Simulation summary

We ran ωB97X-D3(BJ) on gaseous MoHCl3⁻ (quartet, anion of: trichlorohydridomolybdenum) and found that its largest Cl-Mo-H angle is 104 degrees.